Formula	System	Theory	Remark	Result
clean Ge(001)-(2×1) surface	neutral Al atom on Ge's site, lateral cell area of 1.28 nm²	r2SCAN+rVV10	this method missed its lab check; may include the trapping of the dopant's carrier	segregation energy from the ninth to the sixth atomic layer, negative if favourable -0.01 eV
Cl-covered Si(001)-2×1	neutral Ge atom on Si's site, lateral cell area of 2.36 nm²	RPBE//r2SCAN+rVV10	r2SCAN+rVV10 missed its lab check	segregation energy from the ninth to the sixth atomic layer, negative if favourable 0.00 eV
H-covered Ge(001)-2×1	neutral Sn atom on Ge's site, lateral cell area of 1.28 nm²	rev-vdW-DF2//r2SCAN+rVV10	r2SCAN+rVV10 missed its lab check	segregation energy from the ninth to the sixth atomic layer, negative if favourable -0.01 eV
Cl-covered Si(001)-2×1	neutral P atom on Si's site, lateral cell area of 2.36 nm²	rev-vdW-DF2//r2SCAN+rVV10	r2SCAN+rVV10 missed its lab check	segregation energy from the ninth to the sixth atomic layer, negative if favourable 0.00 eV; segregation energy from the ninth atomic layer to the top atomic layer, with that site's Cl gone to the gas as ½ Cl2 (negative if favourable) 1.01 eV
H-covered Ge(001)-2×1	neutral P atom on Ge's site, lateral cell area of 1.28 nm²	rev-vdW-DF2//r2SCAN+rVV10	r2SCAN+rVV10 missed its lab check	segregation energy from the ninth to the sixth atomic layer, negative if favourable -0.02 eV; segregation energy from the ninth atomic layer to the top atomic layer, with that site's H gone to the gas as ½ H2 (negative if favourable) -0.66 eV
clean Si(001)-2×1, strained by +1.5% in its plane	neutral Sb atom on Si's site, 2.44 nm² cell	RPBE//r2SCAN+rVV10	r2SCAN+rVV10 missed its lab check	segregation energy from the ninth to the sixth atomic layer, negative if favourable -0.12 eV
(001)-oriented silicon strained −3.0% in plane, with its 2×1 surface capped by hydrogen	neutral Pb atom on Si's site, lateral cell size 2.22 nm²	RPBE//r2SCAN+rVV10	r2SCAN+rVV10 missed its lab check	segregation energy from the ninth atomic layer to the sixth atomic layer (negative if favourable) -0.03 eV
Cl-covered Ge(001)-2×1	neutral B atom on Ge's site, 1.28 nm² cell	rev-vdW-DF2//r2SCAN+rVV10	r2SCAN+rVV10 missed its lab check	segregation energy from the ninth to the sixth atomic layer, negative if favourable -0.01 eV; segregation energy from the ninth atomic layer to the top atomic layer, with that site's Cl gone to the gas as ½ Cl2 (negative if favourable) 2.33 eV
(001)-oriented silicon strained −1.5% in plane, with its 2×1 surface capped by hydrogen	neutral Sn atom on Si's site, lateral cell size 2.29 nm²	HSE06-D3(BJ)//r2SCAN+rVV10	r2SCAN+rVV10 missed its lab check	segregation energy from the ninth atomic layer to the sixth atomic layer (negative if favourable) 0.00 eV
Br-covered Si(001)-2×1	neutral C atom on Si's site, lateral cell area of 2.36 nm²	RPBE//r2SCAN+rVV10	r2SCAN+rVV10 missed its lab check	segregation energy from the ninth to the sixth atomic layer, negative if favourable -0.03 eV
Si(001)-(2×1)-H surface with the in-plane lattice strained −3.0% from its unstrained value	neutral As atom on Si's site, lateral cell area of 2.22 nm²	RPBE//r2SCAN+rVV10	r2SCAN+rVV10 missed its lab check	segregation energy from the ninth to the sixth atomic layer, negative if favourable 0.01 eV; segregation energy from the ninth atomic layer to the top atomic layer, with that site's H gone to the gas as ½ H2 (negative if favourable) -0.94 eV
Cl-covered Si(001)-2×1	neutral Ga atom on Si's site, 2.36 nm² cell	r2SCAN+rVV10	this method missed its lab check	segregation energy from the ninth to the sixth atomic layer, negative if favourable -0.01 eV; segregation energy from the ninth atomic layer to the top atomic layer, with that site's Cl gone to the gas as ½ Cl2 (negative if favourable) 1.55 eV